CdGePCl (P3m1) (on the lattice of CdSnPCl) was studied in DFT-LDA, where its density of states within about 0.2 eV of the Fermi level equals 0.279 states/eV per atom.